Calculated properties

We ran r2SCAN meta-GGA on tetragonal LiIn5S4Se4 (space group #111) (-1% [110] uniaxial strain) (remark: doubtful) and found that its hole eff. mass (directional harmonic avg.) is 0.539 m0. We ran SevenNet-l3i5+D3(BJ) (machine-learned potential) on Ge2S3H2 (space group R-3) (+1.5% biaxial strain in the (0001) plane, other dimensions held) (remark: doubtful: it relaxed to a cell whose proportions differ from the given one's by over 8%) and found that its E_strain is 0.738 meV/atom and its mean in-plane stress (negative in compression) is 0.362 GPa. We ran HSEsol on tetragonal Mo4IrRhNi2 (space group #123) and found that its electronic DOS in a window of about ±0.2 eV centered on the Fermi energy is 0.487 states/eV per atom, its Voigt–Reuss–Hill shear modulus is 138.3 GPa, its Young's modulus (Voigt–Reuss–Hill average) is 361.6 GPa, its single-crystal elastic constant C11 is 411.1 GPa, its single-crystal elastic constant C12 is 303.2 GPa and its single-crystal elastic constant C13 is 228.3 GPa. We ran HSE06+D3(BJ) on triclinic C10H10Cl2HgN6O2 (space group #2) (P = 6 GPa) and found that its calculated minimum direct band gap is 3.002 eV and its hole eff. mass (directional harmonic avg.) is 1.301 m0.